First-principles data

| compound | symmetry | functional | average distance from Cd to its 6 nearest neighbors [Å] |
|---|---|---|---|
| LiCd2La3Pd3 | Amm2, orthorhombic | DFT-PBEsol | 2.941 |
| SrBaCdPbTe4 | P-1, triclinic | DFT-r2SCAN | 3.219 |